Computed values

rhombohedral CsGdPo2 in R-3m
functional: r2SCAN+rVV10 shifted to the HSE06 gap
long-wavelength index of refraction: 2.65
optical dielectric constant: 7.03
refractive index at 589 nm: 3.21
static electronic birefringence: 0.165
optical anisotropy Δn (589 nm): 0.451
absorption threshold for vertical transitions at α = 1 μm⁻¹: 1.95 eV

cubic Hg3(AsO4)Br in P2_13
functional: DFT (r2SCAN)
average QTAIM atomic volume of Hg: 20.6 Å3
average QTAIM atomic volume of As: 7.7 Å3
average QTAIM atomic volume of O: 14.0 Å3
average QTAIM atomic volume of Br: 29.5 Å3

tetragonal Nb5Mn3 in P4/mmm
functional: DFT (r2SCAN)
unscreened Drude ħω_p: 4.83 eV
minimum Drude plasma frequency over polarization directions: 3.64 eV
position of the lowest plasmon resonance: 10.88 eV
percentage of solar radiation absorbed by an opaque slab: 36 %
visible light transmittance of a 10 nm film: 10 %
width of the hyperbolic frequency range: 0.00 eV

monoclinic La2Fe2Ga2C in C2/m
functional: DFT (r2SCAN)
average on-site plus induced spin moment μs per Fe: 1.86 Bohr magnetons

Sc6IrAs2 in P-62m
functional: DFT (r2SCAN)
G: 44.6 GPa
E: 115 GPa
Poisson's ratio ν: 0.29
mass per unit volume: 5.57 g/cm³
hydrostatic bulk modulus: 92.1 GPa
universal anisotropy: 0.39

orthorhombic Sc3Ir2Zn in Cmmm
functional: DFT (r2SCAN)
heat of formation: -0.9 eV/atom

monoclinic Sr6Mn2RuO12 in C2/m
functional: r2SCAN+U
G: 65.7 GPa
E: 169 GPa
Poisson's ratio ν: 0.28
mass per unit volume: 5.48 g/cm³
hydrostatic bulk modulus: 131 GPa
universal anisotropy: 0.30

tetragonal Ca2Pd3PtGa4 in P-4m2
functional: DFT (r2SCAN)
reflectance at 450 nm: 58 %
reflectance at 550 nm: 72 %
reflectance at 633 nm: 75 %
reflectance at 650 nm: 75 %

orthorhombic HfV3B4 in Pmm2
functional: DFT (r2SCAN)
cell volume per atom: 10 Å^3/atom

La2FeCrO6 in P21/c
functional: r2SCAN+U
effective density of states in the valence band at 300 K: 3.9e+20 cm^-3
spacing between the uppermost valence band and the next one of like spin: 0.00 eV
splitting between the highest spin-up and highest spin-down valence states: 0.54 eV

triclinic Ba2La2Si4O13 in P-1
functional: DFT (r2SCAN)
ratio of bulk modulus to shear modulus: 2.32
longitudinal elastic wave velocity (vl): 5.48 km/s
shear wave velocity: 2.87 km/s
average acoustic velocity: 3.21 km/s
Debye temperature TD: 395 K
minimal lattice thermal conductivity (k_min): 1.1 W m-1 K-1

monoclinic Sr4Sn2Bi5 in P2/m
functional: r2SCAN+rVV10
elastic tensor component C11: 65.5 GPa
elastic tensor component C12: 22.2 GPa
elastic tensor component C13: 38.0 GPa
elastic tensor component C22: 52.2 GPa
elastic tensor component C23: 23.8 GPa
elastic tensor component C33: 70.5 GPa